DFT (r2SCAN) gives CuW9 (space group No. 65) a density of states within about 0.2 eV of the Fermi energy of 0.445 states/eV per atom.
DFT (PBEsol) predicts that CaMgCo2Si2 (space group P-3m1) has a density of states within about 0.2 eV of the Fermi energy of 0.631 states/eV per atom, a spin polarization P close to the Fermi level of -10.46 % and a largest local magnetic moment (spin contribution) of 0.246 μ_B.
r2SCAN+D4 predicts that CaCu2Ga (space group No. 166) has a density of states within about 0.2 eV of the Fermi energy of 0.388 states/eV per atom and a mean magnitude of the group velocity on the Fermi surface of 7.674 10⁵ m/s.
DFT (r2SCAN) predicts that NiV7 (space group No. 139) has a density of states within about 0.2 eV of the Fermi energy of 0.925 states/eV per atom.
DFT (r2SCAN) predicts that Nb8Ni (space group No. 139) has a density of states within about 0.2 eV of the Fermi energy of 0.942 states/eV per atom.
DFT (r2SCAN) gives TaNbRuCo3 (space group R3m) a density of states within about 0.2 eV of the Fermi energy of 0.941 states/eV per atom, a spin polarization P close to the Fermi level of -0.27 % and a largest local magnetic moment (spin contribution) of 1.506 μ_B.
SG4 gives LaSc2Si4 (space group No. 71) (-0.5% biaxial strain in the (001) plane) a density of states within about 0.2 eV of the Fermi energy of 0.424 states/eV per atom, a strain energy of 0.741 meV/atom and a mean biaxial stress (tension positive) of -1.189 GPa.
DFT (r2SCAN) predicts that Ag5Au2 (space group No. 139) (-2% biaxial strain in the (100) plane) (remark: doubtful: the k-mesh, or the interpolation on it, may be too coarse) has a density of states within about 0.2 eV of the Fermi energy of 0.243 states/eV per atom.
vdW-DF2 gives BIn4P5 (space group No. 160) (on the lattice of Ga4BP5) a density of states within about 0.2 eV of the Fermi energy of 0.033 states/eV per atom.
DFT (r2SCAN) predicts that B2CeCo3 (space group No. 191) (+3% biaxial strain in the (0001) plane) (remark: doubtful) has a density of states within about 0.2 eV of the Fermi energy of 0.684 states/eV per atom.
hybrid DFT (HSE06) predicts that B2 MgY (space group No. 221) has a density of states within about 0.2 eV of the Fermi energy of 0.967 states/eV per atom, a mean magnitude of the group velocity on the Fermi surface of 3.870 10⁵ m/s, a GH of 27.57 GPa, a Young's modulus (Voigt–Reuss–Hill average) of 68.46 GPa, a stiffness matrix element C11 of 60.76 GPa and a stiffness matrix element C12 of 35.87 GPa. In the lab, it shows a shear modulus of 26.8 GPa (Voigt average from measured stiffnesses), a C11 of 53.3 GPa and a C12 of 36.4 GPa.
DFT (PBEsol) predicts that V7Rh (space group Im-3m) has a density of states within about 0.2 eV of the Fermi energy of 1.195 states/eV per atom, a GH of 46.64 GPa, a Young's modulus (Voigt–Reuss–Hill average) of 130.6 GPa, a stiffness matrix element C11 of 345.3 GPa, a stiffness matrix element C12 of 153.8 GPa and a stiffness matrix element C44 of 27.51 GPa.
SCAN+rVV10 predicts that Pb2SSe (space group No. 115) (on the lattice of Hg2SeS) has a density of states within about 0.2 eV of the Fermi energy of 0.236 states/eV per atom and a mean magnitude of the group velocity on the Fermi surface of 4.657 10⁵ m/s.
revTPSS gives Cl6CoRh (space group No. 148) (at 3 GPa) a density of states within about 0.2 eV of the Fermi energy of 0.880 states/eV per atom, a spin polarization P close to the Fermi level of -9.19 % and a largest local magnetic moment (spin contribution) of 2.439 μ_B.
DFT (r2SCAN) predicts that CrRuTa2 (space group No. 123) has a density of states within about 0.2 eV of the Fermi energy of 0.299 states/eV per atom, a mean magnitude of the group velocity on the Fermi surface of 4.183 10⁵ m/s, a GH of 111.5 GPa, a Young's modulus (Voigt–Reuss–Hill average) of 292.2 GPa, a stiffness matrix element C11 of 475.3 GPa and a stiffness matrix element C12 of 153.7 GPa.
HSE12 gives Ge2Hf2Ru (space group No. 127) a density of states within about 0.2 eV of the Fermi energy of 0.209 states/eV per atom.
hybrid DFT (HSE06) gives Sr2Co2GeSi (space group P4mm) a density of states within about 0.2 eV of the Fermi energy of 0.380 states/eV per atom.
AM05 predicts that AuGeSb (space group F-43m) has a density of states within about 0.2 eV of the Fermi energy of 0.280 states/eV per atom and a mean magnitude of the group velocity on the Fermi surface of 7.695 10⁵ m/s.
DFT (r2SCAN) predicts that Pd3Si4 (space group C2/m) (+3% biaxial strain in the (100) plane) (remark: doubtful: the average over energy may be far from the value at the Fermi level itself, and can even change the other way) has a density of states within about 0.2 eV of the Fermi energy of 0.345 states/eV per atom.
DFT (LDA) predicts that Au4W (space group No. 87) (+1% uniaxial strain along [100]) (remark: doubtful: the average over energy may be far from the value at the Fermi level itself, and can even change the other way) has a density of states within about 0.2 eV of the Fermi energy of 0.988 states/eV per atom.
DFT (LDA) gives SbTi3 (space group No. 223) (-2.4% biaxial strain in the (001) plane) a density of states within about 0.2 eV of the Fermi energy of 1.700 states/eV per atom.
DFT (r2SCAN) predicts that MnFe4 (space group C2/m) (+3.6% biaxial strain in the (001) plane, other dimensions held) has a density of states within about 0.2 eV of the Fermi energy of 0.754 states/eV per atom, a spin polarization P close to the Fermi level of -57.03 % and a largest local magnetic moment (spin contribution) of 3.347 μ_B.
BLYP gives Y3NiAl3Ge2 (space group P-62m) a density of states within about 0.2 eV of the Fermi energy of 0.518 states/eV per atom.
DFT (PBEsol) gives delta-H2Ti (-1% uniaxial strain along [110]) a density of states within about 0.2 eV of the Fermi energy of 0.457 states/eV per atom, a mean magnitude of the group velocity on the Fermi surface of 2.088 10⁵ m/s, a strain energy of -1.449 meV/atom and a tension-positive uniaxial stress of 0.398 GPa.